pristine (100) surface of TiN, reaction [C2H6N]* + Mo(PhEt)2 → [C2H6N]Mo(PhEt)* + PhEt (Mo(PhEt)2 = bis(ethylbenzene)molybdenum) at a full inhibitor layer of bis(dimethylamino)dimethylsilane (bound by SiMe2(NMe2)2 → SiC4H12N* + C2H6N*; 1.1 per nm²), less one molecule per cell,, 1.78 nm² cell by r2SCAN+rVV10 (remark: not checked against measurements; a structure isn't fully relaxed; the separated products may be too high) -> ΔE, separated reactants → separated products -0.63 eV
reaction Al(CH3CH(CH2)CH3)3F* + TiF3* → Al(CH3CH(CH2)CH3)2F* + Ti(CH3CH(CH2)CH3)F3* on Al-terminated γ-TiAl(110) by RPBE//rev-vdW-DF2 (remark: this method puts whole depositions too far uphill; may include the slab's own magnetism) -> energy change of the surface reaction, each species adsorbed on its own -0.60 eV
acac transfer from adsorbed Al(acac)I2 to the Al/Ir-terminated IrAl(110) surface to leave adsorbed AlI₂, acac: acetylacetonate by optB88-vdW//rev-vdW-DF2 (remark: this method puts whole depositions too far uphill) -> energy change of the surface reaction, each species adsorbed on its own 0.72 eV
amorphous HfO2 with 6.7 OH per nm², reaction [C2H5O]* + HfCl4 → Cl* + [C2H5O]HfCl3 at a full inhibitor layer of ethanol (bound by EtOH + OH* → C2H5O* + H2O; 5.9 per nm²), 1.19 nm² cell by ωB97M-V//r2SCAN+rVV10 (remark: not checked against measurements; in the adsorbed product the ligand only bridges to the surface; one patch of a glass that a learned potential made) -> reaction energy from the separated reactants to the adsorbed products -1.52 eV